Simulation summary

DFT-PBEsol gives tetragonal cerium dicarbide a calculated bandgap energy of 0.00 eV. Experiment gives it a band gap of 0 eV (CaC2 type, metallic, no gap).